Computed values

Calculations on Ca2Sn2Se3S in I4/mmm with DFT-PBEsol yield a K0 of 56 GPa.
Calculations on the (100) surface of Ga4AlSb5 in I-4 (9.7 Å film) with DFT-PBEsol yield a calculated band-gap energy of 0.63 eV. As measured, Al0.2Ga0.8Sb (alloy, F-43m) has a band gap of 0.94 eV (300 K, cast ingot, p-type 8.6e17 to 2.8e18 cm-3, optical).